Calculations on the etch step (*O)SiF3 + H2O(g) → *OH + SiF3(OH)(g) (H2O breaking the last Si-O back bond) on OH-terminated SiO₂(101) (α-cristobalite, single silanols, 4.9 OH nm⁻²) (1.63 nm² cell) with HSE06-D3(BJ)//r²SCAN+rVV10 yield a lowest unoccupied orbital energy ε_LUMO of the slab relative to E_vac (post-step, any volatile product removed) of -1.38 eV.

Calculations on the etch step (*Si)SiF3 + HF(g) + H2O(g) → *SiH + H2O(g) + SiF4(g) (HF breaking the last Si-Si back bond, with H2O as the proton's relay) on H-covered Si(111) with one adatom bound to each topmost Si (1.15 nm² cell) with r²SCAN+rVV10 (remark: its k-points omit Γ, so the gap may be too wide) yield a lowest unoccupied orbital energy ε_LUMO of the slab relative to E_vac (post-step, any volatile product removed) of -3.62 eV.